Calculated properties

[B2GP-PLYP-D3(BJ)//ωB97X-D3(BJ)] gaseous MnBr2⁺, quintet, cation of: manganese dibromide: relative electronic energy of the septet state (quintet = 0) = 0.15 eV